Calculated properties

We ran r2SCAN meta-GGA on EuP6N12H4 (space group Fmm2) and found that its magnetisation is 0.33 T. When AmB2H8 (space group Fdd2) is calculated with r2SCAN meta-GGA, the magnetisation is 0.73 T. We ran r2SCAN meta-GGA on Al2Pt9Mn (space group P4/mmm) and found that its magnetisation is 0.30 T and its spin polarisation at Fermi level is 17 %. When CuPt2Ni2 (space group Immm) is calculated with r2SCAN meta-GGA, the magnetisation is 0.39 T and the spin polarisation at Fermi level is -53 %. We ran r²SCAN+U on K5UBr8 (space group I-4) and found that its magnetisation is 0.077 T. We ran r2SCAN meta-GGA on Fe14VGe (space group Cmmm) and found that its magnetisation is 2.07 T and its spin polarisation at Fermi level is -37 %. When Ag5Eu (space group P6/mmm) is calculated with r2SCAN meta-GGA, the magnetisation is 0.67 T and the spin polarisation at Fermi level is 32 %. We ran r²SCAN+U on Pu3K5O12 (space group P-62m) and found that its magnetisation is 0.17 T and its spin polarisation at Fermi level is 100 %. We ran r2SCAN meta-GGA on NpScLi2Se4 (space group P2/m) and found that its magnetisation is 0.26 T. We ran r2SCAN meta-GGA on Co2Pd9Pt (space group P4/mmm) and found that its magnetisation is 0.50 T and its spin polarisation at Fermi level is -57 %. When La2YGa4 (space group Immm) is calculated with r2SCAN meta-GGA, the magnetisation is 0.059 T and the spin polarisation at Fermi level is 39 %. We ran r²SCAN+U+rVV10 on CuAg5Cl8 (space group I-4) and found that its magnetisation is 0.063 T and its spin polarisation at Fermi level is -24 %. We ran r2SCAN meta-GGA on InZn2Sr3Ba3 (space group P-62m) and found that its magnetisation is 0.023 T and its spin polarisation at Fermi level is -25 %. We ran r2SCAN meta-GGA on Fe4Mn8Y (space group Cm) and found that its magnetisation is 0.088 T and its spin polarisation at Fermi level is 11 %. We ran r²SCAN+rVV10 on UCe3K3S8 (space group R-3m) and found that its magnetisation is 0.13 T. We ran r2SCAN meta-GGA on Ba5Sr5In2 (space group C2/m) and found that its magnetisation is 0.011 T and its spin polarisation at Fermi level is 20 %. We ran r²SCAN+rVV10 on MnNi2Se6 (space group C2/m) and found that its magnetisation is 0.21 T and its spin polarisation at Fermi level is 55 %. We ran r²SCAN+U+rVV10 on C6H20CuMnO16 (space group P-1) and found that its magnetisation is 0.13 T. We ran r2SCAN meta-GGA on Ga4Ti3Sc2 (space group P2_1/c) and found that its magnetisation is 0.19 T and its spin polarisation at Fermi level is 36 %. When Ni9ScSr2 (space group R-3m) is calculated with r2SCAN meta-GGA, the magnetisation is 0.18 T and the spin polarisation at Fermi level is -46 %. When NiPtIrO6 (space group P-31c) is calculated with r²SCAN+U, the magnetisation is 0.12 T and the spin polarisation at Fermi level is -92 %. When RhCoFe4 (space group C2/m) is calculated with r2SCAN meta-GGA, the magnetisation is 2.30 T and the spin polarisation at Fermi level is -46 %. When Ni2MnCr (space group I-4m2) is calculated with r2SCAN meta-GGA, the magnetisation is 0.26 T and the spin polarisation at Fermi level is -73 %. When AuBa3 (space group Pnma) is calculated with r2SCAN meta-GGA, the magnetisation is 0.026 T and the spin polarisation at Fermi level is 4 %.